Calculated properties

[PBEsol] Y2Al3Si2 (yttrium aluminum silicide) (C2/m), (1 0 0) face, film thickness 19.8 Å: work function = 3.73 eV
[HISS] Ta2WMn intermetallic (Fm-3m), (1 1 0) face, film thickness 6.6 Å (remark: doubtful): work function = 4.87 eV
[PBEsol] LaVOSe2(0 1 0) surface (C2/m), film thickness 7.8 Å: work function = 3.84 eV
[HSE03] CoPt2 (I4/mmm), (110) surface, 5.7 Å film: work function = 5.12 eV
[PBEsol] BaZnAlSi2 (I-4m2), (100) surface, 8.9 Å film: work function = 3.50 eV
[HSE06] ScPd6Sn2 intermetallic (P-62m), (10-10) face, film thickness 12.9 Å: work function = 4.64 eV
[SG4] Ti5PdSb2 (titanium palladium antimonide) (I4/mcm), (1 0 0) face, film thickness 10.4 Å: work function = 4.14 eV
[PBEsol] Hf5AlPb2, (101) film, about 7 Å thick, with Bi for the outermost Pb: work function = 3.69 eV
[PBEsol] Ca3Cu4Si2 (C2/m), (010) surface, 8.0 Å film: work function = 3.54 eV
[HSE06] Y6Al2C (yttrium aluminum carbide) (Fm-3m), (1 1 1) face, film thickness 5.5 Å: work function = 3.70 eV
[r2SCAN+D3(BJ)] TaWMoSe6 (tantalum tungsten molybdenum selenide) (Cm), sheet, 1 monolayer: work function = 5.42 eV
[HSE06] NaRuPb2O6 (sodium ruthenium lead oxide) (P2_1/c), (0 0 1) face, film thickness 16.1 Å: work function = 4.56 eV